First-principles data

We ran PBE0-D3(BJ)//ωB97X-D3(BJ) on the gas-phase dissociative ionization e⁻ + ZnEt(CF3) → Zn(CF3) + C2H5⁺ + 2 e⁻ (remark: not checked against measurements) and found that its thermochemical threshold energy at 0 K is 10.92 eV.
We ran rev-vdW-DF2 on the Ru(C$_2$H$_5$) adsorbate on Ru(10$\bar{1}$5) and found that its shortest bond from adsorbate Ru to surface Ru is 2.47 Å, its shortest bond from adsorbate C to surface Ru is 2.37 Å, its longest Ru-C bond length within the adsorbate is 2.43 Å, its longest C-H bond length within the adsorbate is 1.16 Å, its C-C bond length within the adsorbate is 1.53 Å and its Ru-H bond length within the adsorbate is 1.99 Å.
When a substitutional copper dopant in elemental silicon (Si) (charge -2, spin 1/2, about Cs symmetry, nucleus: Si with 4 Si at 2.34 to 2.36 Å, 5.81 Å from the atom with the most spin) is calculated with PBEsol on HSE06 geometries (remark: the isotropic part lacks core polarization), the isotropic ²⁹Si hyperfine coupling a is -9.83 MHz and the axial ²⁹Si hyperfine coupling b (A∥ = a + 2b) is -2.17 MHz.
When the reaction WF5* + H2 → WHF4* + HF on amorphous SiO2 with 4.1 OH per nm², carrying the product of O-H* + WF6 → O-WF5* + HF (1.45 nm² cell) is calculated with r²SCAN+rVV10 (remark: one patch of a glass that a learned potential made; the reference surface relaxed to a lower form; the slab has a lower form), the H-F distance at the transition state (a bond that the reaction forms) is 1.15 Å, the W-H distance at the transition state (a bond that the reaction forms) is 1.87 Å, the H-H distance at the transition state (a bond that the reaction breaks) is 1.01 Å, the W-F distance at the transition state (a bond that the reaction breaks) is 2.16 Å, the lower bound on the transition state's imaginary frequency is 667 cm-1 and the zero-point correction to the transition-state energy (relative to the separated reactants) is 0.14 eV.
We ran ωB97M-V/SMD//B3LYP-D4 on the aqueous cleavage of the B-N bond of B(NH2)(OH)-NHB(NH2)2 (a cluster model of boron nitride) by HF2⁻ (3 additional explicit H₂O, etchant at 1 mol L⁻¹, associative reaction path) (remark: this method missed its lab check; the change with temperature is unreliable) and found that its Gibbs energy barrier at 80 °C (largest rise from the reactants or any minimum reached first) is 64.2 kJ/mol and its log10 of the Eyring rate per bond in s⁻¹ (80 °C, 1 mol/L of etchant) is 3.4.
When a vacancy on In's site in ZnInGaO4 in R3m (ordered model, charge -3, no free-carrier scattering, 1e20 defects/cm³) is calculated with HSE06 (partly with r²SCAN force constants) + T-matrix and Boltzmann transport (remark: the same calculation in r2SCAN missed its lab check on dopants that give free carriers; the defect's scattering is probably a little low; the real, disordered material conducts heat much less well; a lower structure may have been missed; this charge state may not be the stable one), the mean phonon-defect scattering rate (0.5 THz) is 0.16 ns⁻¹, the mean phonon-defect scattering rate (1 THz) is 2.3 ns⁻¹, the mean phonon-defect scattering rate (1.5 THz) is 10 ns⁻¹, the mean phonon-defect scattering rate (2 THz) is 27 ns⁻¹, the mean phonon-defect scattering rate (3 THz) is 100 ns⁻¹ and the mean phonon-defect scattering rate (4 THz) is 120 ns⁻¹.
We ran ωB97M-V//ωB97X-D3(BJ) on gas-phase ZrO(OH) fragmentation yielding ZrO and OH (remark: not checked against measurements; a ground state's spin is unsure; spin-contaminated) and found that its bond dissociation energy at 0 K is 5.10 eV.
We ran r2SCAN on an O atom (bonded to 2 In, 1 Ga and 1 Zn; 2.80 Å from the defect) at an O vacancy (charge 0; the missing O was bonded to 2 In, 1 Ga and 1 Zn; nearest metals Zn at 1.8 Å, In at 1.8 Å, Ga at 2.3 Å, In at 2.6 Å and Zn at 3.3 Å) in amorphous indium gallium zinc oxide with an atomic ratio of In:Ga:Zn = 1:3:6 (remark: such values missed their lab check; a learned potential made the glass; it may ionize in a larger cell; the sign means little, as η is near 1) and found that its quadrupole coupling C_Q of ¹⁷O is 1.86 MHz and its field-gradient asymmetry η is 0.93.
When the ligand-exchange pathway from MoO$_2$Cl$_2$ + AlH(CH$_3$)$_2$ to MoH(O)$_2$Cl + Al(CH$_3$)$_2$Cl in the gas phase is calculated with r²SCAN-D4//ωB97X-D3(BJ) (remark: not checked against measurements), the reaction enthalpy at 298 K is -36.1 kJ/mol.
We ran HSE06 on r²SCAN geometries on a Ga atom (neighbours O at 1.85, 1.85 and 1.89 Å; H at 1.65 Å; nearest metal In at 3.33 Å; 1.65 Å from the defect) at an O vacancy holding one H (charge -1; as H on metal; the missing O was bonded to 2 In and 1 Ga; nearest metals In at 2.0 Å, In at 2.0 Å, In at 3.4 Å, In at 3.4 Å and In at 3.5 Å) in amorphous indium gallium oxide with an atomic In:Ga ratio of 3:1 (remark: such values missed their lab check; a learned potential made the glass; metals trap two of the electrons, and in HSE06 such forms are almost never as stable as charge +1) and found that its quadrupole coupling C_Q of ⁷¹Ga is 23.6 MHz and its field-gradient asymmetry η is 0.60.
We ran optB88-vdW//rev-vdW-DF2 on SiH$_2$I$_2$* on the Si-terminated hexagonal MoSi$_2$(10$\bar{1}$1) surface (remark: the same calculation in rev-vdW-DF2 missed its lab check) and found that its adsorption energy (negative if bound) is -0.73 eV and its formation energy (against HI(g), SiH4(g) and H2(g)) is -2.09 eV.
We ran r²SCAN+rVV10 on polar orthorhombic (Pca21) ZrO2 with Fe on 18.8% of the cation sites and compensating vacancies on 4.69% of the O sites (stress-free, one quasi-random Zr26Fe6O61 cell) and found that its volume per cation site is 33.38 Å³, its mean polar displacement of the anions from their fluorite sites is 0.248 Å and its net spin moment of the cell (from a start with parallel spins) is 30 μB.
When the reaction [C2H4S2]H* + HfCl4 → [C2H4S2]HfCl3* + HCl at a full inhibitor layer of 1,2-ethanedithiol (bound by ethanedithiol + NH2* → C2H5S2* + NH3; 3.4 per nm²), less one molecule per cell, on amorphous Si3N4 with 4.3 NH2 and 4.3 NH per nm² (1.16 nm² cell, gas at 10 Pa) is calculated with transition-state theory on ωB97M-V//r²SCAN+rVV10 (remark: not checked against measurements; its edge-sharing tetrahedra may be unusually reactive; one patch of a glass that a learned potential made; the reference layer relaxed to a lower form; the slab has a lower form; with estimated vibrations), the Arrhenius activation energy of desorption of the gaseous product (250 °C) is 0.51 eV and the log10 of the rate constant of desorption of the gaseous product in s⁻¹ (250 °C) is 10.8.
When one impact of a neutral 25 eV Ar atom on single-layer MoS$_2$ (incident along the normal, on a line that passes 0.98 Å from S at the top and 1.12 Å from Mo 1.6 Å below the top, slab at 0 K, depths below the host's highest atom, negative above it) is calculated with r²SCAN molecular dynamics (remark: one trajectory, not a mean), the kinetic energy of the projectile (at 72 fs) is 1.45 eV, the kinetic energy of the projectile (at 92.3 fs) is 2.72 eV, the kinetic energy of the projectile (at 109.3 fs) is 3.46 eV, the kinetic energy of the projectile (at 140 fs) is 3.84 eV and the kinetic energy of the projectile (at 155.1 fs) is 3.84 eV.
We ran HSE06-D3//r²SCAN+rVV10 on octafluorocyclobutane adsorbed on Ge(100)-(2×1), with one Cl on each dimer atom (molecular adsorbate, areal density 0.78 nm⁻²) (remark: not checked against measurements) and found that its adsorption energy (negative if bound) is -0.18 eV.
When the reaction H* + H* → H2(g) (recombinative desorption) at the two atoms of one dimer (Si-H and Si-H) on otherwise clean Si$_{0.75}$Ge$_{0.25}$(001)-(2×1) (surface supercell of 2.41 nm²) is calculated with transition-state theory on RPBE//r²SCAN+rVV10 (remark: r2SCAN+rVV10 missed its lab check on barriers; one random arrangement of the alloy), the log10 of the rate constant of crossing the barrier in s⁻¹ (400 °C) is -3.2, the log10 of the rate constant of crossing the barrier in s⁻¹ (600 °C) is 0.6, the log10 of the rate constant of crossing the barrier in s⁻¹ (800 °C) is 3.0 and the log10 of the rate constant of crossing the barrier in s⁻¹ (1000 °C) is 4.7.
When a C atom (bonded to 2 H and 2 C; 0.3 Å above the adsorbate-free surface's top heavy atom) of intact adsorbed BuSH on amorphous HfO$_2$ with a surface OH density of 6.7 nm⁻² (areal coverage of 0.84 per square nanometer) is calculated with r²SCAN ΔSCF on r²SCAN+rVV10 geometries (remark: not checked against measurements; one small patch, and a learned potential made the glass), the core-level C 1s binding-energy shift (relative to C bonded to 2 H and 2 C in gaseous BuSH, 1.52 and 1.53 Å from its heavy neighbours) is -0.91 eV, the initial-state part of the C 1s shift (relative to C bonded to 2 H and 2 C in gaseous BuSH, 1.52 and 1.53 Å from its heavy neighbours) is 0.13 eV and the final-state (screening) part of the C 1s shift (relative to C bonded to 2 H and 2 C in gaseous BuSH, 1.52 and 1.53 Å from its heavy neighbours) is -1.04 eV.
We ran B2GP-PLYP-D3(BJ)//ωB97X-D3(BJ) on gaseous RuMeCl2 (name: dichloro(methyl)ruthenium) (remark: not checked against measurements) and found that its vertical ionization energy is 9.23 eV, its vertical electron affinity is 2.37 eV, its adiabatic electron affinity is 2.51 eV and its anion vertical detachment energy is 2.66 eV.
When an isolated pair of neutral Co and Mo atoms (lowest electronic state found, spin-unrestricted) is calculated with scalar-relativistic r²SCAN, the net number of unpaired spins (0.25 Å apart) is 1, the net number of unpaired spins (0.3 Å apart) is 1, the net number of unpaired spins (0.35 Å apart) is 1, the net number of unpaired spins (0.4 Å apart) is 1, the net number of unpaired spins (0.45 Å apart) is 1 and the net number of unpaired spins (0.5 Å apart) is 1.
When a freestanding Hf$_{0.5}$Zr$_{0.5}$O$_2$ membrane with (100) faces and 6 cation layers, derived from the antipolar orthorhombic Pbca polymorph (hkl for a 10.0 × 5.2 × 5.1 Å cell, Hf/Zr planes alternating, 2 × (O → NH) per face per 27 Å²) is calculated with one-shot HSE06 on r²SCAN+rVV10 orbitals and geometries (remark: not checked against measurements; sensitive to the arrangement of H), the change in ionisation energy from the bare film (from the bulk band edge, mean of both faces) is -1.54 eV.
When interstitial O in a TiN(001)/a-HfO$_2$/TiN(001) stack (N = 8.6×10¹³ cm⁻², 1.7 Å from the electrode's outermost plane at interface 1) is calculated with HSE06 (remark: one site in one model; the defect moves or rebonds away from this site; includes a wider rearrangement of the stack; only its sign was checked against measurements), the shift of the electron barrier (positive if the effective work function rises) is 0.26 eV.
We ran B2GP-PLYP-D3(BJ)//ωB97X-D3(BJ) on the gas-phase ion-pair formation e⁻ + SnMe(SiH3) → Sn(SiH3)⁺ + CH3⁻ + e⁻ (remark: not checked against measurements) and found that its thermochemical threshold energy at 0 K is 9.38 eV.
When the initial uptake of MoOF4 after the inhibitor aniline (100 Pa; a layer with a one-molecule gap in each cell wherever it stays) on bare Mo(110) surface versus an amorphous Si$_3$N$_4$ surface with 4.3 NH$_2$ per nm² and 4.3 NH per nm² (P$_{prec}$ = 10 Pa) is calculated with transition-state theory on rev-vdW-DF2//r²SCAN+rVV10 (no better than guessing on published processes) (remark: this method missed its lab check on sticking probabilities; first steps on ideal surfaces, not a film's selectivity; one patch of a glass that a learned potential made; the slab has a lower form; this approach missed its lab check on selectivity; uptake on Mo(110) may be too high), the log10 of the uptake rate on Mo(110) over that on Si3N4 (250 °C) is 0.0, the log10 of the uptake rate on Mo(110) over that on Si3N4 (400 °C) is 0.1 and the log10 of the uptake rate on Mo(110) over that on Si3N4 (550 °C) is 0.2.
We ran rev-vdW-DF2 on the reaction Al(N(CH3)2)2* + TiCl4* → Al(N(CH3)2)2Cl* + TiCl3* on Al-terminated Al3Ti(110) (remark: this method missed its lab check) and found that its activation barrier from the separately adsorbed reactants is 0.71 eV.
We ran ωB97X-D3(BJ) on gaseous Al(O)Me (name: methyloxoaluminium) and found that its zero-point energy is 1.056 eV, its lowest harmonic wavenumber is 175 cm-1 and its highest harmonic wavenumber is 3155 cm-1.
When Ru migration by the vacancy mechanism in Ta2N in P-31m (on Ta's site, paired with a vacancy of Ta) is calculated with optB86b-vdW on r²SCAN geometries (remark: not checked against measurements), the solute-vacancy binding energy (positive if they attract) is 0.55 eV.
When the reaction H2O* + O* → 2 OH* on Mo(110) is calculated with harmonic transition-state theory on rev-vdW-DF2 (remark: this method missed its lab check on barriers), the log10 of the backward rate constant in s⁻¹ (300 °C, per site at unit coverages) is 8.9.
We ran scalar-relativistic LDA on the Cl–Cd pair (neutral atoms, isolated) (lowest-energy state found, with respect to the isolated atoms) (remark: not checked against measurements; the basis may hold a barely bound electron too tightly) and found that its interaction energy (0.45 Å apart) is 1987.9 eV.
When the reaction MoO2Br2 → MoO2Br* + Br* on bare Cu(111) surface (supercell area of 0.88 nm²) is calculated with optB88-vdW//r²SCAN+rVV10 (remark: not checked against measurements), the reaction energy (from the separated reactants to the adsorbed products) is -1.54 eV.
When an O atom (bonded to 3 In at 2.11 to 2.17 Å) in amorphous indium gallium zinc oxide with an atomic ratio of In:Ga:Zn = 3:1:1 (melt-quench model no. 1, without defects) is calculated with r2SCAN (remark: such values missed their lab check; a learned potential made the glass), the quadrupole coupling C_Q of ¹⁷O is 3.85 MHz and the field-gradient asymmetry η is 0.28.
We ran r²SCAN+rVV10 on the reaction OH* + nPrCOOH → C4H7O2* + H2O (nPrCOOH = butanoic acid) on OH-terminated amorphous Al$_2$O$_3$ (7.2 OH nm⁻²) (supercell area of 1.11 nm²) (remark: not checked against measurements; one patch of a glass that a learned potential made; other bonds change too; the slab has a lower form) and found that its reaction energy (from the separated reactants to the separated products) is -0.76 eV and its desorption energy of the gaseous product is 0.38 eV.
When a Si vacancy near the interface of SiO2 on the polar faces of 4H-SiC (5.8 Å into the 4H-SiC from interface 1, the Si face, (0001), of 4H-SiC against SiO2, at a site bonded to 4 C) is calculated with HSE06 (remark: one site in one model), the net spin moment (charge state -2) is 0.00 μB and the shortest distance across the vacancy, C-C (charge state -2) is 3.28 Å.